Relaxed structures from a DFT study of these cases:
- a 2-atom Ir cluster on fluorinated α-Al2O3(0001), with 15.3 bridging F per nm²
- a single Ir adatom on fluorinated α-Al2O3(0001), with 15.3 bridging F per nm²
- a 3-atom Ir cluster on fluorinated α-Al2O3(0001), with 15.3 bridging F per nm²
- a 4-atom Ir cluster on fluorinated α-Al2O3(0001), with 15.3 bridging F per nm²
- a 5-atom Ir cluster on fluorinated α-Al2O3(0001), with 15.3 bridging F per nm²
- a 6-atom Ir cluster on fluorinated α-Al2O3(0001), with 15.3 bridging F per nm²

They can include metastable forms and reference structures, such as a clean host or a free molecule. Learned potentials proposed many of the starting structures, and made any amorphous part.

A slab (Al42F42IrO42, net moment 3 μB), relaxed in r2SCAN+rVV10 with the first 28 atoms held:
127
Lattice="12.5758 0 0 -6.2879 10.891 0 0 0 24.8" pbc="T T F"
F 10.911 0.64 2
F 1.388 1.123 2
F 3.873 1.349 2
F 6.419 2.195 2
F 9.472 2.679 2
F -0.618 2.905 2
F 1.928 3.751 2
F 4.981 4.235 2
F 7.466 4.461 2
F -2.564 5.307 2
F 0.489 5.791 2
F 2.975 6.017 2
F 5.521 6.863 2
F -4.002 7.347 2
F -1.516 7.573 2
F 1.03 8.419 2
F 4.082 8.903 2
F 6.568 9.129 2
F -3.462 9.975 2
F -0.409 10.458 2
F 2.077 10.684 2
Al 5.39 1.037 2.824
Al 0.899 2.593 2.824
Al 8.984 4.149 2.824
Al 4.492 5.705 2.824
Al 0.001 7.261 2.824
Al -4.49 8.817 2.824
Al 3.594 10.373 2.824
Al 2.696 0.519 3.151
Al 10.78 2.075 3.151
Al 6.289 3.63 3.151
Al 1.798 5.186 3.151
Al -2.694 6.742 3.151
Al 5.391 8.298 3.151
Al 0.899 9.854 3.151
O 4.28 0.076 4.065
O 6.778 0.556 4.066
O 9.604 0.924 4.065
O -0.211 1.632 4.065
O 2.287 2.112 4.065
O 5.113 2.479 4.065
O 7.873 3.188 4.065
O 10.371 3.668 4.065
O 0.622 4.035 4.065
O 3.382 4.744 4.066
O 5.88 5.224 4.065
O 8.707 5.591 4.066
O -1.11 6.3 4.065
O 1.388 6.78 4.065
O 4.215 7.147 4.065
O 6.975 7.855 4.065
O -3.103 8.336 4.065
O -0.276 8.703 4.065
O 2.484 9.411 4.065
O 4.981 9.892 4.065
O -4.768 10.259 4.065
Al 0.001 0 4.882
Al 8.085 1.557 4.881
Al 3.594 3.112 4.881
Al -0.897 4.668 4.88
Al 7.186 6.223 4.881
Al 2.696 7.78 4.88
Al -1.796 9.335 4.88
Al 5.39 1.038 5.425
Al 0.899 2.592 5.424
Al 8.983 4.149 5.425
Al 4.492 5.705 5.425
Al 0.001 7.261 5.423
Al -4.492 8.817 5.424
Al 3.595 10.373 5.424
O 8.363 0.114 6.24
O 11.189 0.482 6.241
O 1.112 0.961 6.241
O 3.871 1.669 6.242
O 6.697 2.038 6.241
O 9.197 2.517 6.241
O -0.621 3.224 6.241
O 2.206 3.593 6.24
O 4.705 4.073 6.241
O 7.464 4.781 6.241
O -2.284 5.15 6.243
O 0.214 5.629 6.241
O 2.971 6.337 6.243
O 5.799 6.705 6.242
O 8.297 7.185 6.24
O -1.519 7.892 6.241
O 1.308 8.261 6.241
O 3.808 8.74 6.241
O 6.565 9.448 6.241
O -3.184 9.818 6.241
O -0.684 10.295 6.243
Al 2.695 0.52 7.165
Al 10.779 2.074 7.165
Al 6.289 3.63 7.164
Al 1.798 5.183 7.159
Al -2.697 6.744 7.159
Al 5.391 8.298 7.165
Al 0.902 9.856 7.159
Al 0.001 0 7.477
Al 8.085 1.556 7.477
Al 3.594 3.112 7.477
Al -0.897 4.663 7.475
Al 7.187 6.223 7.477
Al 2.698 7.782 7.475
Al -1.8 9.336 7.475
F 7.053 0.399 8.307
F 9.6 1.241 8.31
F -0.485 1.469 8.31
F 2.564 1.958 8.31
F 5.109 2.798 8.31
F 7.599 3.025 8.31
F -1.928 3.513 8.31
F 0.619 4.353 8.307
F 3.107 4.584 8.307
F 6.158 5.068 8.311
F 8.706 5.909 8.307
F -1.375 6.143 8.307
F 1.657 6.628 8.307
F 4.21 7.464 8.31
F 6.703 7.693 8.31
F -2.827 8.179 8.307
F -0.28 9.012 8.307
F 2.21 9.25 8.307
F 5.259 9.736 8.31
F -4.772 10.577 8.31
F -2.281 10.805 8.31
Ir 0 7.26 10.735

A slab (Al42F42IrO42, net moment 3 μB), relaxed in r2SCAN+rVV10 with the first 28 atoms held:
127
Lattice="12.5758 0 0 -6.2879 10.891 0 0 0 24.8" pbc="T T F"
F 10.911 0.64 2
F 1.388 1.123 2
F 3.873 1.349 2
F 6.419 2.195 2
F 9.472 2.679 2
F -0.618 2.905 2
F 1.928 3.751 2
F 4.981 4.235 2
F 7.466 4.461 2
F -2.564 5.307 2
F 0.489 5.791 2
F 2.975 6.017 2
F 5.521 6.863 2
F -4.002 7.347 2
F -1.516 7.573 2
F 1.03 8.419 2
F 4.082 8.903 2
F 6.568 9.129 2
F -3.462 9.975 2
F -0.409 10.458 2
F 2.077 10.684 2
Al 5.39 1.037 2.824
Al 0.899 2.593 2.824
Al 8.984 4.149 2.824
Al 4.492 5.705 2.824
Al 0.001 7.261 2.824
Al -4.49 8.817 2.824
Al 3.594 10.373 2.824
Al 2.696 0.519 3.152
Al 10.78 2.075 3.152
Al 6.289 3.63 3.152
Al 1.797 5.186 3.152
Al -2.694 6.742 3.152
Al 5.391 8.298 3.152
Al 0.899 9.854 3.152
O 4.28 0.076 4.066
O 6.778 0.556 4.065
O 9.605 0.924 4.066
O -0.211 1.632 4.066
O 2.287 2.112 4.066
O 5.113 2.479 4.066
O 7.873 3.188 4.066
O 10.371 3.668 4.066
O 0.622 4.036 4.065
O 3.382 4.744 4.066
O 5.88 5.223 4.065
O 8.706 5.591 4.066
O -1.11 6.3 4.065
O 1.388 6.78 4.066
O 4.215 7.147 4.065
O 6.975 7.856 4.066
O -3.103 8.335 4.066
O -0.276 8.703 4.066
O 2.483 9.412 4.066
O 4.982 9.892 4.066
O -4.767 10.259 4.066
Al 0.002 0 4.88
Al 8.085 1.556 4.881
Al 3.593 3.112 4.882
Al -0.897 4.668 4.882
Al 7.187 6.223 4.881
Al 2.696 7.779 4.88
Al -1.796 9.335 4.882
Al 5.389 1.039 5.425
Al 0.9 2.594 5.425
Al 8.983 4.149 5.426
Al 4.492 5.704 5.425
Al 0.001 7.261 5.426
Al -4.49 8.816 5.426
Al 3.594 10.372 5.424
O 8.361 0.113 6.24
O 11.189 0.483 6.241
O 1.113 0.961 6.241
O 3.87 1.669 6.241
O 6.697 2.038 6.241
O 9.197 2.516 6.244
O -0.62 3.225 6.24
O 2.206 3.595 6.242
O 4.705 4.073 6.241
O 7.464 4.78 6.242
O -2.285 5.15 6.242
O 0.214 5.629 6.242
O 2.972 6.335 6.241
O 5.8 6.704 6.239
O 8.299 7.184 6.242
O -1.519 7.892 6.242
O 1.309 8.262 6.244
O 3.809 8.739 6.239
O 6.564 9.448 6.243
O -3.184 9.817 6.242
O -0.686 10.297 6.24
Al 2.697 0.518 7.164
Al 10.783 2.076 7.159
Al 6.288 3.631 7.164
Al 1.797 5.186 7.165
Al -2.694 6.742 7.164
Al 5.391 8.294 7.157
Al 0.895 9.856 7.157
Al 0.003 0.003 7.476
Al 8.081 1.557 7.476
Al 3.594 3.111 7.478
Al -0.898 4.667 7.478
Al 7.188 6.224 7.478
Al 2.698 7.775 7.476
Al -1.795 9.335 7.478
F 7.055 0.399 8.307
F 9.601 1.233 8.308
F -0.485 1.471 8.307
F 2.564 1.956 8.309
F 5.109 2.798 8.31
F 7.6 3.025 8.31
F -1.929 3.51 8.307
F 0.616 4.353 8.31
F 3.108 4.58 8.31
F 6.158 5.07 8.31
F 8.702 5.91 8.311
F -1.383 6.136 8.311
F 1.668 6.625 8.313
F 4.214 7.463 8.305
F 6.7 7.696 8.307
F -2.824 8.18 8.311
F -0.277 9.02 8.306
F 2.218 9.252 8.308
F 5.25 9.739 8.309
F -4.773 10.576 8.31
F -2.28 10.803 8.31
Ir 3.583 10.373 10.742

A slab (Al42F42IrO42, net moment 3 μB), relaxed in PBEsol with the first 28 atoms held:
127
Lattice="12.5758 0 0 -6.2879 10.891 0 0 0 24.8" pbc="T T F"
F 10.911 0.64 2
F 1.388 1.123 2
F 3.873 1.349 2
F 6.419 2.195 2
F 9.472 2.679 2
F -0.618 2.905 2
F 1.928 3.751 2
F 4.981 4.235 2
F 7.466 4.461 2
F -2.564 5.307 2
F 0.489 5.791 2
F 2.975 6.017 2
F 5.521 6.863 2
F -4.002 7.347 2
F -1.516 7.573 2
F 1.03 8.419 2
F 4.082 8.903 2
F 6.568 9.129 2
F -3.462 9.975 2
F -0.409 10.458 2
F 2.077 10.684 2
Al 5.39 1.037 2.824
Al 0.899 2.593 2.824
Al 8.984 4.149 2.824
Al 4.492 5.705 2.824
Al 0.001 7.261 2.824
Al -4.49 8.817 2.824
Al 3.594 10.373 2.824
Al 2.696 0.519 3.168
Al 10.78 2.075 3.168
Al 6.289 3.63 3.167
Al 1.797 5.186 3.167
Al -2.694 6.742 3.168
Al 5.391 8.298 3.167
Al 0.899 9.854 3.167
O 4.28 0.077 4.08
O 6.777 0.556 4.079
O 9.606 0.923 4.08
O -0.211 1.633 4.08
O 2.285 2.112 4.08
O 5.114 2.478 4.08
O 7.874 3.189 4.08
O 10.37 3.668 4.08
O 0.623 4.035 4.079
O 3.382 4.745 4.08
O 5.878 5.223 4.079
O 8.707 5.59 4.08
O -1.109 6.301 4.079
O 1.387 6.78 4.08
O 4.216 7.146 4.079
O 6.975 7.857 4.08
O -3.104 8.335 4.08
O -0.275 8.702 4.08
O 2.484 9.413 4.08
O 4.98 9.891 4.08
O -4.766 10.258 4.08
Al 0.002 0 4.903
Al 8.085 1.556 4.904
Al 3.593 3.112 4.905
Al -0.897 4.668 4.904
Al 7.187 6.223 4.904
Al 2.696 7.779 4.903
Al -1.796 9.335 4.904
Al 5.389 1.039 5.439
Al 0.9 2.594 5.439
Al 8.983 4.149 5.44
Al 4.492 5.704 5.439
Al 0.001 7.261 5.44
Al -4.49 8.816 5.44
Al 3.594 10.372 5.438
O 8.36 0.113 6.264
O 11.19 0.484 6.264
O 1.113 0.96 6.264
O 3.868 1.669 6.265
O 6.698 2.039 6.264
O 9.197 2.514 6.267
O -0.622 3.225 6.264
O 2.207 3.596 6.265
O 4.706 4.071 6.265
O 7.462 4.781 6.265
O -2.284 5.151 6.265
O 0.215 5.627 6.266
O 2.97 6.336 6.264
O 5.801 6.705 6.263
O 8.299 7.183 6.265
O -1.521 7.893 6.265
O 1.31 8.262 6.268
O 3.809 8.738 6.262
O 6.563 9.449 6.267
O -3.183 9.818 6.265
O -0.685 10.295 6.263
Al 2.697 0.518 7.193
Al 10.783 2.076 7.187
Al 6.288 3.631 7.193
Al 1.797 5.186 7.194
Al -2.694 6.742 7.193
Al 5.391 8.294 7.185
Al 0.895 9.856 7.186
Al 0.003 0.003 7.507
Al 8.081 1.557 7.507
Al 3.594 3.111 7.508
Al -0.898 4.667 7.508
Al 7.188 6.224 7.508
Al 2.698 7.775 7.506
Al -1.795 9.335 7.508
F 7.052 0.398 8.347
F 9.603 1.231 8.349
F -0.484 1.474 8.348
F -1.932 3.509 8.348
F 4.216 7.461 8.346
F 6.701 7.698 8.348
F -0.275 9.018 8.347
F 2.219 9.254 8.349
F 5.248 9.739 8.349
F 2.562 1.955 8.35
F 5.111 2.796 8.351
F 7.601 3.028 8.35
F 0.618 4.351 8.351
F 3.109 4.582 8.351
F 6.155 5.069 8.35
F 8.704 5.908 8.351
F -1.382 6.138 8.351
F 1.666 6.624 8.354
F -2.826 8.179 8.352
F -4.771 10.574 8.351
F -2.28 10.806 8.351
Ir 3.583 10.373 10.783

A slab (Al42F42IrO42, net moment 3 μB), relaxed in rev-vdW-DF2 with the first 28 atoms held:
127
Lattice="12.5758 0 0 -6.2879 10.891 0 0 0 24.8" pbc="T T F"
F 10.911 0.64 2
F 1.388 1.123 2
F 3.873 1.349 2
F 6.419 2.195 2
F 9.472 2.679 2
F -0.618 2.905 2
F 1.928 3.751 2
F 4.981 4.235 2
F 7.466 4.461 2
F -2.564 5.307 2
F 0.489 5.791 2
F 2.975 6.017 2
F 5.521 6.863 2
F -4.002 7.347 2
F -1.516 7.573 2
F 1.03 8.419 2
F 4.082 8.903 2
F 6.568 9.129 2
F -3.462 9.975 2
F -0.409 10.458 2
F 2.077 10.684 2
Al 5.39 1.037 2.824
Al 0.899 2.593 2.824
Al 8.984 4.149 2.824
Al 4.492 5.705 2.824
Al 0.001 7.261 2.824
Al -4.49 8.817 2.824
Al 3.594 10.373 2.824
Al 2.696 0.519 3.177
Al 10.78 2.075 3.176
Al 6.289 3.63 3.176
Al 1.797 5.186 3.176
Al -2.694 6.742 3.176
Al 5.391 8.298 3.176
Al 0.899 9.854 3.176
O 4.279 0.076 4.09
O 6.778 0.556 4.09
O 9.605 0.924 4.09
O -0.212 1.632 4.09
O 2.287 2.112 4.09
O 5.114 2.48 4.09
O 7.873 3.188 4.09
O 10.371 3.667 4.091
O 0.622 4.036 4.09
O 3.381 4.744 4.09
O 5.88 5.223 4.09
O 8.707 5.592 4.09
O -1.11 6.3 4.09
O 1.389 6.78 4.09
O 4.216 7.147 4.09
O 6.974 7.856 4.09
O -3.103 8.335 4.09
O -0.275 8.704 4.091
O 2.483 9.412 4.09
O 4.982 9.891 4.09
O -4.767 10.259 4.09
Al 0.001 0 4.918
Al 8.085 1.556 4.918
Al 3.594 3.112 4.919
Al -0.897 4.668 4.918
Al 7.187 6.223 4.918
Al 2.697 7.779 4.918
Al -1.796 9.335 4.918
Al 5.389 1.038 5.456
Al 0.9 2.593 5.457
Al 8.983 4.149 5.458
Al 4.492 5.703 5.456
Al 0.001 7.261 5.458
Al -4.49 8.817 5.458
Al 3.594 10.372 5.455
O 8.36 0.112 6.285
O 11.189 0.484 6.286
O 1.115 0.959 6.285
O 3.868 1.668 6.286
O 6.697 2.041 6.285
O 9.199 2.514 6.288
O -0.622 3.224 6.284
O 2.206 3.596 6.286
O 4.708 4.071 6.286
O 7.461 4.779 6.286
O -2.285 5.152 6.286
O 0.216 5.627 6.286
O 2.97 6.335 6.286
O 5.8 6.707 6.284
O 8.301 7.183 6.286
O -1.521 7.891 6.286
O 1.309 8.265 6.287
O 3.809 8.739 6.285
O 6.562 9.447 6.287
O -3.183 9.82 6.286
O -0.683 10.295 6.284
Al 2.697 0.518 7.217
Al 10.783 2.076 7.211
Al 6.288 3.632 7.217
Al 1.796 5.185 7.217
Al -2.694 6.742 7.217
Al 5.391 8.294 7.21
Al 0.895 9.856 7.211
Al 0.004 0.003 7.536
Al 8.081 1.558 7.536
Al 3.594 3.111 7.538
Al -0.898 4.667 7.538
Al 7.187 6.224 7.538
Al 2.696 7.775 7.537
Al -1.795 9.334 7.538
F 7.038 0.405 8.375
F 9.604 1.221 8.379
F -0.473 1.482 8.375
F 2.551 1.96 8.38
F 5.113 2.783 8.379
F 7.61 3.035 8.381
F -1.943 3.514 8.377
F 0.62 4.338 8.379
F 3.118 4.59 8.38
F 6.143 5.074 8.379
F 8.706 5.896 8.38
F -1.373 6.146 8.38
F 1.65 6.629 8.379
F 4.217 7.448 8.374
F 6.711 7.706 8.376
F -2.838 8.184 8.38
F -0.274 9.008 8.377
F 2.229 9.263 8.378
F 5.238 9.743 8.378
F -4.769 10.562 8.38
F -2.269 10.814 8.379
Ir 3.587 10.372 10.943

A slab (Al42F42Ir2O42, net moment 4 μB), relaxed in r2SCAN+rVV10 with the first 28 atoms held:
128
Lattice="12.5758 0 0 -6.2879 10.891 0 0 0 24.8" pbc="T T F"
F 10.911 0.64 2
F 1.388 1.123 2
F 3.873 1.349 2
F 6.419 2.195 2
F 9.472 2.679 2
F -0.618 2.905 2
F 1.928 3.751 2
F 4.981 4.235 2
F 7.466 4.461 2
F -2.564 5.307 2
F 0.489 5.791 2
F 2.975 6.017 2
F 5.521 6.863 2
F -4.002 7.347 2
F -1.516 7.573 2
F 1.03 8.419 2
F 4.082 8.903 2
F 6.568 9.129 2
F -3.462 9.975 2
F -0.409 10.458 2
F 2.077 10.684 2
Al 5.39 1.037 2.824
Al 0.899 2.593 2.824
Al 8.984 4.149 2.824
Al 4.492 5.705 2.824
Al 0.001 7.261 2.824
Al -4.49 8.817 2.824
Al 3.594 10.373 2.824
Al 2.696 0.519 3.152
Al 10.78 2.075 3.152
Al 6.289 3.63 3.152
Al 1.797 5.186 3.152
Al -2.694 6.742 3.152
Al 5.39 8.298 3.152
Al 0.9 9.854 3.152
O 4.279 0.076 4.066
O 6.778 0.555 4.066
O 9.605 0.924 4.065
O -0.212 1.632 4.066
O 2.287 2.112 4.066
O 5.113 2.479 4.066
O 7.873 3.188 4.066
O 10.372 3.668 4.066
O 0.622 4.035 4.066
O 3.381 4.744 4.065
O 5.88 5.224 4.065
O 8.707 5.592 4.065
O -1.11 6.3 4.066
O 1.388 6.779 4.066
O 4.215 7.148 4.066
O 6.975 7.856 4.066
O -3.103 8.336 4.066
O -0.276 8.703 4.065
O 2.483 9.411 4.066
O 4.982 9.891 4.066
O -4.767 10.259 4.066
Al 0.001 0 4.881
Al 8.085 1.555 4.882
Al 3.594 3.113 4.881
Al -0.898 4.668 4.881
Al 7.187 6.223 4.88
Al 2.695 7.78 4.882
Al -1.795 9.336 4.879
Al 5.391 1.038 5.427
Al 0.899 2.594 5.426
Al 8.983 4.148 5.425
Al 4.492 5.706 5.425
Al 0.001 7.26 5.425
Al -4.491 8.817 5.426
Al 3.594 10.372 5.426
O 8.364 0.113 6.241
O 11.188 0.482 6.243
O 1.112 0.962 6.242
O 3.87 1.667 6.243
O 6.698 2.039 6.24
O 9.198 2.516 6.242
O -0.621 3.224 6.243
O 2.206 3.592 6.244
O 4.704 4.075 6.239
O 7.463 4.784 6.239
O -2.286 5.149 6.242
O 0.214 5.628 6.242
O 2.972 6.337 6.242
O 5.798 6.707 6.242
O 8.3 7.185 6.242
O -1.52 7.891 6.242
O 1.307 8.261 6.242
O 3.807 8.741 6.242
O 6.566 9.448 6.243
O -3.184 9.818 6.244
O -0.686 10.295 6.242
Al 2.694 0.52 7.16
Al 10.779 2.075 7.163
Al 6.289 3.633 7.158
Al 1.798 5.186 7.164
Al -2.695 6.74 7.162
Al 5.39 8.298 7.163
Al 0.9 9.853 7.163
Al -0.001 0 7.476
Al 8.084 1.555 7.48
Al 3.595 3.112 7.479
Al -0.896 4.667 7.476
Al 7.186 6.225 7.475
Al 2.695 7.779 7.478
Al -1.794 9.331 7.472
F 7.052 0.397 8.299
F 9.601 1.24 8.31
F -0.486 1.468 8.311
F 2.571 1.952 8.315
F 5.114 2.799 8.298
F 7.609 3.037 8.299
F -1.925 3.513 8.313
F 0.617 4.354 8.312
F 3.107 4.58 8.311
F 6.156 5.071 8.308
F 8.7 5.91 8.312
F -1.385 6.134 8.312
F 1.667 6.624 8.311
F 4.211 7.467 8.311
F 6.701 7.693 8.311
F -2.823 8.179 8.313
F -0.283 9.02 8.311
F 2.209 9.247 8.311
F 5.261 9.736 8.312
F -4.774 10.58 8.313
F -2.288 10.794 8.322
Ir 5.199 0.913 11.199
Ir 6.876 2.271 11.495

A slab (Al42F42Ir2O42, net moment 4 μB), relaxed in r2SCAN+rVV10 with the first 28 atoms held:
128
Lattice="12.5758 0 0 -6.2879 10.891 0 0 0 24.8" pbc="T T F"
F 10.911 0.64 2
F 1.388 1.123 2
F 3.873 1.349 2
F 6.419 2.195 2
F 9.472 2.679 2
F -0.618 2.905 2
F 1.928 3.751 2
F 4.981 4.235 2
F 7.466 4.461 2
F -2.564 5.307 2
F 0.489 5.791 2
F 2.975 6.017 2
F 5.521 6.863 2
F -4.002 7.347 2
F -1.516 7.573 2
F 1.03 8.419 2
F 4.082 8.903 2
F 6.568 9.129 2
F -3.462 9.975 2
F -0.409 10.458 2
F 2.077 10.684 2
Al 5.39 1.037 2.824
Al 0.899 2.593 2.824
Al 8.984 4.149 2.824
Al 4.492 5.705 2.824
Al 0.001 7.261 2.824
Al -4.49 8.817 2.824
Al 3.594 10.373 2.824
Al 2.696 0.518 3.152
Al 10.78 2.075 3.152
Al 6.289 3.631 3.152
Al 1.797 5.187 3.152
Al -2.694 6.742 3.152
Al 5.391 8.298 3.152
Al 0.899 9.854 3.152
O 4.28 0.076 4.066
O 6.778 0.556 4.066
O 9.604 0.924 4.066
O -0.212 1.632 4.066
O 2.287 2.111 4.066
O 5.113 2.48 4.066
O 7.873 3.188 4.066
O 10.371 3.667 4.066
O 0.622 4.036 4.066
O 3.381 4.744 4.065
O 5.88 5.223 4.066
O 8.707 5.591 4.066
O -1.11 6.3 4.066
O 1.388 6.779 4.066
O 4.215 7.147 4.066
O 6.975 7.856 4.066
O -3.102 8.335 4.066
O -0.276 8.703 4.066
O 2.483 9.412 4.066
O 4.981 9.892 4.065
O -4.767 10.259 4.066
Al 0.001 -0.001 4.88
Al 8.085 1.556 4.882
Al 3.594 3.112 4.878
Al -0.898 4.668 4.881
Al 7.187 6.223 4.883
Al 2.696 7.78 4.882
Al -1.796 9.335 4.881
Al 5.391 1.037 5.426
Al 0.898 2.593 5.425
Al 8.983 4.149 5.426
Al 4.493 5.705 5.427
Al 0.001 7.261 5.426
Al -4.49 8.816 5.425
Al 3.593 10.374 5.425
O 8.361 0.114 6.242
O 11.188 0.483 6.242
O 1.113 0.962 6.243
O 3.87 1.667 6.242
O 6.696 2.038 6.243
O 9.196 2.517 6.242
O -0.621 3.224 6.243
O 2.206 3.593 6.242
O 4.704 4.072 6.243
O 7.465 4.781 6.242
O -2.285 5.149 6.242
O 0.214 5.628 6.242
O 2.972 6.334 6.242
O 5.801 6.706 6.24
O 8.299 7.185 6.242
O -1.519 7.892 6.242
O 1.307 8.261 6.243
O 3.805 8.743 6.239
O 6.565 9.45 6.24
O -3.185 9.816 6.243
O -0.685 10.296 6.243
Al 2.695 0.517 7.162
Al 10.779 2.075 7.163
Al 6.29 3.631 7.165
Al 1.796 5.187 7.16
Al -2.695 6.742 7.163
Al 5.39 8.299 7.158
Al 0.9 9.853 7.164
Al -0.001 0.001 7.475
Al 8.085 1.556 7.478
Al 3.595 3.108 7.471
Al -0.899 4.668 7.476
Al 7.186 6.224 7.482
Al 2.696 7.778 7.48
Al -1.795 9.334 7.477
F 7.057 0.4 8.312
F 9.6 1.243 8.311
F -0.486 1.468 8.312
F 2.567 1.956 8.313
F 5.107 2.795 8.311
F 7.598 3.023 8.312
F -1.925 3.512 8.312
F 0.616 4.355 8.313
F 3.1 4.569 8.319
F 6.157 5.066 8.306
F 8.702 5.913 8.312
F -1.384 6.136 8.311
F 1.668 6.62 8.312
F 4.217 7.466 8.294
F 6.708 7.703 8.303
F -2.824 8.18 8.312
F -0.281 9.022 8.312
F 2.21 9.248 8.312
F 5.261 9.737 8.311
F -4.775 10.579 8.313
F -2.284 10.802 8.312
Ir 4.165 5.573 11.242
Ir 5.521 7.254 11.511

A slab (Al42F42Ir2O42, net moment 4 μB), relaxed in r2SCAN+rVV10 with the first 28 atoms held:
128
Lattice="12.5758 0 0 -6.2879 10.891 0 0 0 24.8" pbc="T T F"
F 10.911 0.64 2
F 1.388 1.123 2
F 3.873 1.349 2
F 6.419 2.195 2
F 9.472 2.679 2
F -0.618 2.905 2
F 1.928 3.751 2
F 4.981 4.235 2
F 7.466 4.461 2
F -2.564 5.307 2
F 0.489 5.791 2
F 2.975 6.017 2
F 5.521 6.863 2
F -4.002 7.347 2
F -1.516 7.573 2
F 1.03 8.419 2
F 4.082 8.903 2
F 6.568 9.129 2
F -3.462 9.975 2
F -0.409 10.458 2
F 2.077 10.684 2
Al 5.39 1.037 2.824
Al 0.899 2.593 2.824
Al 8.984 4.149 2.824
Al 4.492 5.705 2.824
Al 0.001 7.261 2.824
Al -4.49 8.817 2.824
Al 3.594 10.373 2.824
Al 2.695 0.519 3.152
Al 10.781 2.075 3.153
Al 6.288 3.63 3.151
Al 1.797 5.186 3.152
Al -2.693 6.742 3.152
Al 5.39 8.3 3.151
Al 0.899 9.853 3.152
O 4.28 0.076 4.066
O 6.778 0.556 4.064
O 9.605 0.924 4.065
O -0.211 1.632 4.066
O 2.287 2.112 4.066
O 5.113 2.48 4.066
O 7.872 3.189 4.068
O 10.371 3.668 4.066
O 0.622 4.035 4.066
O 3.383 4.744 4.066
O 5.881 5.224 4.066
O 8.705 5.591 4.067
O -1.11 6.299 4.065
O 1.389 6.78 4.065
O 4.216 7.147 4.067
O 6.974 7.857 4.065
O -3.103 8.336 4.065
O -0.276 8.703 4.065
O 2.484 9.412 4.066
O 4.982 9.892 4.065
O -4.767 10.259 4.066
Al 0.001 0.001 4.883
Al 8.086 1.554 4.88
Al 3.593 3.111 4.881
Al -0.897 4.668 4.883
Al 7.186 6.226 4.875
Al 2.695 7.781 4.883
Al -1.795 9.333 4.883
Al 5.388 1.032 5.422
Al 0.899 2.593 5.427
Al 8.985 4.149 5.427
Al 4.491 5.708 5.424
Al 0.003 7.261 5.426
Al -4.489 8.821 5.425
Al 3.595 10.373 5.426
O 8.363 0.113 6.241
O 11.189 0.483 6.242
O 1.114 0.961 6.242
O 3.873 1.671 6.243
O 6.698 2.032 6.234
O 9.196 2.518 6.242
O -0.621 3.225 6.241
O 2.208 3.595 6.241
O 4.71 4.076 6.242
O -2.286 5.15 6.242
O 0.214 5.628 6.241
O 2.972 6.337 6.241
O 5.801 6.704 6.245
O 8.303 7.185 6.238
O -1.518 7.892 6.241
O 1.309 8.262 6.241
O 3.808 8.741 6.241
O 6.565 9.448 6.241
O -3.182 9.818 6.241
O -0.683 10.295 6.241
O 7.458 4.782 6.251
Al 6.29 3.612 7.135
Al 2.696 0.519 7.166
Al 10.782 2.075 7.165
Al 1.797 5.188 7.164
Al -2.686 6.743 7.165
Al 5.389 8.303 7.166
Al 0.9 9.854 7.164
Al 0.002 0.001 7.479
Al 8.089 1.554 7.479
Al 3.591 3.112 7.481
Al -0.895 4.667 7.479
Al 7.201 6.242 7.466
Al 2.696 7.78 7.481
Al -1.795 9.336 7.479
F 7.055 0.404 8.308
F 9.601 1.244 8.312
F -0.483 1.471 8.309
F 2.566 1.957 8.311
F 5.117 2.806 8.302
F 7.593 3.033 8.299
F -1.927 3.513 8.309
F 0.621 4.351 8.308
F 3.112 4.585 8.305
F 6.152 5.079 8.328
F 8.701 5.908 8.308
F -1.38 6.137 8.31
F 1.664 6.625 8.309
F 4.214 7.463 8.307
F 6.705 7.697 8.307
F -2.825 8.179 8.308
F -0.279 9.021 8.309
F 2.212 9.251 8.309
F 5.258 9.739 8.309
F -4.771 10.576 8.309
F -2.279 10.806 8.309
Ir 5.645 5.138 10.671
Ir 5.228 5.305 12.809
